Within PET-OMat-S (machine-learned potential), O9TeW2 (space group Cmmm, orthorhombic) is found to have a Voigt–Reuss–Hill shear modulus of 133.1 GPa, a VRH-averaged elastic modulus E of 327.2 GPa, a polycrystalline Poisson's ratio ν (Hill average) of 0.229, a longitudinal wave speed cL in a polycrystal of 7.787 km s⁻¹, a shear sound speed (polycrystalline) of 4.618 km s⁻¹ and a θD^el of 629.2 K.
Within PET-OMat-S (machine-learned potential), calcite-type AlBO3 is found to have a Voigt–Reuss–Hill shear modulus of 125.7 GPa, a VRH-averaged elastic modulus E of 311.6 GPa, an elastic stiffness coefficient c11 of 471.4 GPa, an elastic stiffness coefficient c12 of 139.3 GPa, an elastic stiffness coefficient c13 of 85.98 GPa and an elastic stiffness coefficient c33 of 294.1 GPa.
As measured, CdSe (P63mc) has a shear modulus of 15 GPa (polycrystal, 298 K), a Young's modulus of 50 GPa and a Poisson's ratio of 0.37. CdSe (space group Fm-3m, cubic) was studied in r²SCAN, where its Voigt–Reuss–Hill shear modulus equals 32.74 GPa, its VRH-averaged elastic modulus E equals 85.03 GPa, its elastic stiffness coefficient c11 equals 119.5 GPa, its elastic stiffness coefficient c12 equals 45.70 GPa, its elastic stiffness coefficient c44 equals 30.23 GPa and its polycrystalline Poisson's ratio ν (Hill average) equals 0.298.
CePrH4 (space group R-3m) was studied in PET-OMat-S (machine-learned potential), where its Voigt–Reuss–Hill shear modulus equals 33.07 GPa, its VRH-averaged elastic modulus E equals 84.19 GPa, its elastic stiffness coefficient c11 equals 115.2 GPa, its elastic stiffness coefficient c12 equals 39.95 GPa, its elastic stiffness coefficient c13 equals 29.31 GPa and its elastic stiffness coefficient c33 equals 128.3 GPa.